{"compound": "La/Na co-substituted Sr4Ti3O10 (Ruddlesden-Popper phase, 2 La and 2 Na replacing Sr in 2 f.u.)", "system": "lowest arrangement found, stress-free, space group Pc, the ideal Ruddlesden-Popper cell's axes a ≤ b, single domain at 0 K and fixed strain", "method": "r²SCAN+rVV10 with PBEsol's Born charges and ε∞", "remark": "this method missed its lab check; the Ruddlesden-Popper cell can't hold tilts that may lower it; the cell is polar, so this may be a frozen ferroelectric's response; its symmetry isn't settled; its force constants are noisier than usual", "avg. static dielectric constant κ": 71.9, "total (electronic + ionic) dielectric constant along a": 98.3, "static relative permittivity along the b axis": 98.3, "static permittivity parallel to the c axis": 19.2}
{"compound": "monoclinic (P21/c) ZrO2 with Si on 3.12% of the cation sites and Sn on 3.12% of the cation sites", "system": "stress-free, one quasi-random Zr30SiSnO64 cell", "method": "HSE06", "mean static dielectric constant at fixed strain": 18.8, "smallest principal value of εr^S (static)": 16.0, "middle principal static relative permittivity at fixed strain": 19.2, "highest principal static relative permittivity at constant strain": 21.2}
{"compound": "Hf0.25Zr0.75O2, tetragonal, S.G. P42/nmc, 6.25% of cation sites occupied by Ti", "system": "stress-free, one quasi-random Zr23Hf7Ti2O64 cell", "method": "r²SCAN+rVV10", "remark": "this method missed its lab check; the cell is held, and may deform if free", "mean static dielectric constant at fixed strain": 55.9, "smallest principal value of εr^S (static)": 18.5, "middle principal static relative permittivity at fixed strain": 70.5, "highest principal static relative permittivity at constant strain": 78.6}
{"compound": "monoclinic (P21/c) HfO2 with Ba on 6.25% of the cation sites and compensating vacancies on 3.12% of the O sites", "system": "clamped to the polar phase's (111) plane at 0% biaxial strain, in its own lowest orientation, one quasi-random Hf30Ba2O62 cell", "method": "r²SCAN+rVV10", "remark": "not checked against measurements; the monoclinic phase is strongly distorted", "mean static dielectric constant at fixed strain": 30.7, "out-of-plane static dielectric constant at constant strain, long axis about 55° and twofold axis about 55° off the film normal, the normal lying in its acute angle": 21.1, "average high-frequency dielectric constant ε∞": 4.51, "smallest principal value of εr^S (static)": 17.1, "middle principal static relative permittivity at fixed strain": 24.8, "highest principal static relative permittivity at constant strain": 50.1}
{"compound": "monoclinic (P21/c) Hf0.5Zr0.5O2 with Ag on 6.25% of the cation sites and compensating vacancies on 4.69% of the O sites", "system": "stress-free, one quasi-random Hf15Zr15Ag2O61 cell", "method": "HSE06", "mean static dielectric constant at fixed strain": 17.6, "smallest principal value of εr^S (static)": 15.4, "middle principal static relative permittivity at fixed strain": 18.4, "highest principal static relative permittivity at constant strain": 19.1}
{"compound": "monoclinic (P21/c) Hf0.5Zr0.5O2 with Y on 6.25% of the cation sites and Cl on 3.12% of the anion sites", "system": "stress-free, one quasi-random Hf15Zr15Y2O62Cl2 cell", "method": "PBEsol", "mean static dielectric constant at fixed strain": 19.8, "smallest principal value of εr^S (static)": 16.6, "middle principal static relative permittivity at fixed strain": 20.8, "highest principal static relative permittivity at constant strain": 22.0}